With r2SCAN, we obtain for an O atom (bonded to 2 In and 1 Ga; 3.03 Å from the defect) at an O vacancy holding two H (charge 0; as two H on metals; the missing O was bonded to 2 In and 1 Ga; nearest metals Ga at 1.9 Å, Ga at 2.7 Å, In at 2.9 Å, Ga at 3.2 Å and In at 3.3 Å) in In-Ga-O in the amorphous phase (In:Ga at. ratio 1:2) (remark: such values missed their lab check; a learned potential made the glass) a quadrupole coupling C_Q of ¹⁷O of 6.02 MHz and a field-gradient asymmetry η of 0.30.
With r2SCAN, we obtain for an O atom (bonded to 2 Ga and 1 Zn; 3.16 Å from the defect) at an O vacancy holding one H (charge +1; as H on metal; the missing O was bonded to 1 Ga and 3 Zn; nearest metals Ga at 1.8 Å, Zn at 2.0 Å, Zn at 2.3 Å, Zn at 3.1 Å and Ga at 3.4 Å) in Ga-Zn-O in the amorphous phase (Ga:Zn at. ratio 1:2) (remark: such values missed their lab check; a learned potential made the glass; includes a lasting rearrangement of the glass) a quadrupole coupling C_Q of ¹⁷O of 5.39 MHz and a field-gradient asymmetry η of 0.50.
Calculations on an O atom (bonded to 1 In, 1 Ga and 1 Zn; 3.75 Å from the defect) at interstitial H (charge -1; as H on metal; nearest metals Zn at 1.6 Å, Ga at 1.9 Å, Ga at 3.0 Å, Ga at 3.1 Å and Ga at 3.2 Å) in amorphous In-Ga-Zn-O (In:Ga:Zn = 1:2:1) with HSE06 on r2SCAN geometries (remark: such values missed their lab check; a learned potential made the glass; usually not the lowest form at this charge) yield a quadrupole coupling C_Q of ¹⁷O of 6.26 MHz.
Calculations on an O atom (bonded to 3 In and 1 Ga; 3.45 Å from the defect) at an O vacancy with one H 2.6 Å away (charge -1; as H on metal; the missing O was bonded to 2 In and 2 Zn; the metals nearest to the vacant site are Zn at 1.6 Å, In at 1.9 Å, In at 2.1 Å, Zn at 2.5 Å and Zn at 3.5 Å) in amorphous In-Ga-Zn oxide (In:Ga:Zn = 2:1:1) with r2SCAN (remark: such values missed their lab check; a learned potential made the glass; metals trap two of the electrons, and in HSE06 such forms are almost never as stable as charge +1) yield a quadrupole coupling C_Q of ¹⁷O of -3.79 MHz and a field-gradient asymmetry η of 0.19.
Calculations on an O atom (bonded to 2 In and 1 Zn; 2.95 Å from the defect) at an O vacancy holding two H (charge +2; as one H on metal and a hydroxyl; the missing O was bonded to 2 In and 1 Ga; nearest metals Ga at 1.8 Å, In at 2.3 Å, In at 2.4 Å, Zn at 3.4 Å and Zn at 3.7 Å) in amorphous In-Ga-Zn oxide (In:Ga:Zn = 5:1:6) with HSE06 on r2SCAN geometries (remark: such values missed their lab check; a learned potential made the glass; the sign means little, as η is near 1) yield a quadrupole coupling C_Q of ¹⁷O of 4.77 MHz.
With r2SCAN, we obtain for an O atom (bonded to 3 In and 1 Zn; 3.72 Å from the defect) at an O vacancy (charge +2; the missing O was bonded to 3 In and 1 Zn; nearest metals Zn at 2.1 Å, In at 2.4 Å, In at 2.5 Å, In at 3.0 Å and Zn at 3.7 Å) in In-Zn-O in the amorphous phase (In:Zn at. ratio 2:1) (remark: such values missed their lab check; a learned potential made the glass; includes a lasting rearrangement of the glass) a quadrupole coupling C_Q of ¹⁷O of 4.55 MHz and a field-gradient asymmetry η of 0.41.
Calculations on an O atom (bonded to 2 In and 1 Ga; to 3 In and 1 Ga without the defect; 3.57 Å from the defect) at an O vacancy (charge +2; the missing O was bonded to 2 In and 1 Ga; nearest metals Ga at 2.0 Å, In at 2.3 Å, In at 2.6 Å, Ga at 2.9 Å and Ga at 3.7 Å) in In-Ga-O in the amorphous phase (In:Ga at. ratio 2:1) with LAK on r2SCAN geometries (remark: such values missed their lab check; a learned potential made the glass) yield a quadrupole coupling C_Q of ¹⁷O of 4.01 MHz.
With HSE06 on r2SCAN geometries, we obtain for an O atom (bonded to 4 In; 3.12 Å from the defect) at an O vacancy (charge +2; the missing O was bonded to 3 In; nearest metals In at 2.3 Å, In at 2.3 Å, In at 2.6 Å, In at 3.0 Å and In at 3.5 Å) in am-In2O3 (remark: such values missed their lab check; a learned potential made the glass; includes a lasting rearrangement of the glass) a quadrupole coupling C_Q of ¹⁷O of 3.87 MHz.
Calculations on an O atom (bonded to 1 Ga and 2 Zn; 2.72 Å from the defect) at an O vacancy holding one H (charge +1; as H on metal; the missing O was bonded to 2 Ga and 1 Zn; nearest metals Ga at 1.8 Å, Zn at 2.1 Å, Ga at 2.7 Å, Ga at 3.6 Å and Ga at 3.6 Å) in Ga-Zn-O in the amorphous phase (Ga:Zn at. ratio 2:1) with r2SCAN (remark: such values missed their lab check; a learned potential made the glass) yield a quadrupole coupling C_Q of ¹⁷O of 5.45 MHz and a field-gradient asymmetry η of 0.65.
With HSE06 on r2SCAN geometries, we obtain for an O atom (neighbours In at 2.08 Å (which has 6 O), In at 2.10 Å (5 O), In at 2.14 Å (6 O); 2.75 Å from the defect) at interstitial H (charge -1; as H on metal; nearest metals In at 1.9 Å, In at 2.0 Å, Zn at 2.7 Å, In at 3.2 Å and In at 3.4 Å) in In-Zn-O in the amorphous phase (In:Zn at. ratio 5:1) (remark: such values missed their lab check; a learned potential made the glass; usually not the lowest form at this charge) a quadrupole coupling C_Q of ¹⁷O of 4.19 MHz and a field-gradient asymmetry η of 0.23.
With LAK on r2SCAN geometries, we obtain for an O atom (bonded to 3 Ga at 1.87 to 1.92 Å) in Ga-Zn-O in the amorphous phase (Ga:Zn at. ratio 1:1) (defect-free, quenched sample 3) (remark: such values missed their lab check; a learned potential made the glass) a quadrupole coupling C_Q of ¹⁷O of 5.61 MHz.
With r2SCAN with semicore states, we obtain for an O atom (bonded to 1 Ga and 3 Zn at 1.87 to 2.06 Å) in amorphous In-Ga-Zn-O (In:Ga:Zn = 1:3:6) (defect-free, quenched sample 7) (remark: such values missed their lab check; a learned potential made the glass) a quadrupole coupling C_Q of ¹⁷O of -2.33 MHz.
Calculations on an O atom (bonded to 1 In and 2 Ga; 2.59 Å from the defect) at an O vacancy holding two H (charge +2; as one H on metal and a hydroxyl; the missing O was bonded to 1 In and 2 Ga; nearest metals Ga at 1.8 Å, In at 2.2 Å, Ga at 2.5 Å, Ga at 3.4 Å and Ga at 3.8 Å) in amorphous In-Ga-Zn-O (In:Ga:Zn = 2:3:1) with LAK on r2SCAN geometries (remark: such values missed their lab check; a learned potential made the glass) yield a quadrupole coupling C_Q of ¹⁷O of 3.89 MHz.
Calculations on an O atom (bonded to 2 In, 1 Ga and 1 Zn; 2.86 Å from the defect) at an O vacancy holding one H (charge +1; as H on metal; the missing O was bonded to 2 Ga and 1 Zn; nearest metals Ga at 1.7 Å, Zn at 2.1 Å, Ga at 2.8 Å, Zn at 2.9 Å and In at 3.4 Å) in amorphous In-Ga-Zn-O (In:Ga:Zn = 2:1:2) with r2SCAN (remark: such values missed their lab check; a learned potential made the glass; includes a lasting rearrangement of the glass) yield a quadrupole coupling C_Q of ¹⁷O of 2.94 MHz and a field-gradient asymmetry η of 0.44.
With LAK on r2SCAN geometries, we obtain for an O atom (bonded to 1 In and 3 Zn; 2.74 Å from the defect) at interstitial H (charge -1; as a hydroxyl; nearest metals Zn at 2.3 Å, Zn at 2.3 Å, Zn at 2.5 Å, Zn at 2.5 Å and In at 2.6 Å) in amorphous In-Zn oxide (In:Zn = 1:5) (remark: such values missed their lab check; a learned potential made the glass; it may ionize in a larger cell; metals trap two of the electrons, and in HSE06 such forms are almost never as stable as charge +1; the sign means little, as η is near 1) a quadrupole coupling C_Q of ¹⁷O of -2.80 MHz.
Calculations on an O atom (bonded to 1 In and 2 Ga at 1.86 to 2.09 Å) in In-Ga-O in the amorphous phase (In:Ga at. ratio 1:1) (defect-free, quenched sample 8) with r2SCAN with semicore states (remark: such values missed their lab check; a learned potential made the glass) yield a quadrupole coupling C_Q of ¹⁷O of 5.82 MHz.
Calculations on an O atom (bonded to 2 In and 1 Ga; to 2 In and 2 Ga without the defect; 3.59 Å from the defect) at interstitial H (charge -1; as a hydroxyl; nearest metals Ga at 2.4 Å, In at 2.6 Å, In at 2.7 Å, In at 2.8 Å and In at 2.9 Å) in In-Ga-O in the amorphous phase (In:Ga at. ratio 3:1) with HSE06 on r2SCAN geometries (remark: such values missed their lab check; a learned potential made the glass; metals trap two of the electrons, and in HSE06 such forms are almost never as stable as charge +1; includes a lasting rearrangement of the glass) yield a quadrupole coupling C_Q of ¹⁷O of 3.93 MHz.
With LAK on r2SCAN geometries, we obtain for an O atom (bonded to 2 Ga and 1 Zn; 3.86 Å from the defect) at an O vacancy (charge 0; the missing O was bonded to 2 Ga and 1 Zn; nearest metals Ga at 1.7 Å, Ga at 1.7 Å, Zn at 2.8 Å, Ga at 3.2 Å and Ga at 3.3 Å) in amorphous In-Ga-Zn-O (In:Ga:Zn = 1:3:2) (remark: such values missed their lab check; a learned potential made the glass) a quadrupole coupling C_Q of ¹⁷O of 3.72 MHz.
Calculations on an O atom (bonded to 1 In and 2 Ga at 1.83 to 2.10 Å) in amorphous In-Ga-Zn-O (In:Ga:Zn = 3:2:1) (defect-free, quenched sample 4) with r2SCAN with semicore states (remark: such values missed their lab check; a learned potential made the glass) yield a quadrupole coupling C_Q of ¹⁷O of 4.81 MHz.
With LAK on r2SCAN geometries, we obtain for an O atom (bonded to 3 Ga; 3.54 Å from the defect) at an O vacancy holding one H (charge -1; as H on metal; the missing O was bonded to 3 Ga; nearest metals Ga at 1.9 Å, Ga at 2.0 Å, Ga at 2.2 Å, Ga at 3.0 Å and Ga at 3.2 Å) in amorphous Ga2O3 (remark: such values missed their lab check; a learned potential made the glass; metals trap two of the electrons) a quadrupole coupling C_Q of ¹⁷O of 4.20 MHz.
With HSE06 on r2SCAN geometries, we obtain for an O atom (neighbours Zn at 1.97 Å (which has 4 O), Zn at 2.03 Å (4 O), In at 2.11 Å (5 O), In at 2.31 Å (6 O); 2.23 Å from the defect) at an O vacancy (charge +2; the missing O was bonded to 2 In and 2 Zn; nearest metals Zn at 1.7 Å, In at 2.2 Å, In at 2.3 Å, Zn at 2.9 Å and Zn at 3.2 Å) in In-Zn-O in the amorphous phase (In:Zn at. ratio 1:2) (remark: such values missed their lab check; a learned potential made the glass) a quadrupole coupling C_Q of ¹⁷O of 1.97 MHz and a field-gradient asymmetry η of 0.76.
Calculations on an O atom (bonded to 4 Zn; 3.99 Å from the defect) at an O vacancy (charge +2; the missing O was bonded to 2 Ga and 1 Zn; nearest metals Ga at 1.9 Å, Zn at 2.2 Å, Zn at 3.3 Å, Zn at 3.5 Å and Zn at 3.5 Å) in Ga-Zn-O in the amorphous phase (Ga:Zn at. ratio 1:5) with r2SCAN (remark: such values missed their lab check; a learned potential made the glass; includes a lasting rearrangement of the glass) yield a quadrupole coupling C_Q of ¹⁷O of 2.88 MHz and a field-gradient asymmetry η of 0.48.
With LAK on r2SCAN geometries, we obtain for an O atom (bonded to 3 Ga; 3.23 Å from the defect) at an O vacancy (charge 0; the missing O was bonded to 3 Ga; nearest metals Ga at 1.6 Å, Ga at 1.6 Å, Ga at 2.9 Å, Zn at 3.7 Å and Ga at 3.7 Å) in amorphous Ga-Zn oxide (Ga:Zn = 5:1) (remark: such values missed their lab check; a learned potential made the glass) a quadrupole coupling C_Q of ¹⁷O of 5.40 MHz.
With HSE06 on r2SCAN geometries, we obtain for an O atom (neighbours In at 2.01 Å (which has 4 O), In at 2.14 Å (5 O), In at 2.24 Å (6 O); 2.52 Å from the defect) at an O vacancy (charge 0; the missing O was bonded to 2 In and 1 Ga; nearest metals In at 1.6 Å, Ga at 1.7 Å, In at 2.2 Å, In at 3.1 Å and Zn at 3.5 Å) in amorphous In-Ga-Zn-O (In:Ga:Zn = 3:1:1) (remark: such values missed their lab check; a learned potential made the glass; the sign means little, as η is near 1) a quadrupole coupling C_Q of ¹⁷O of 3.28 MHz and a field-gradient asymmetry η of 0.98.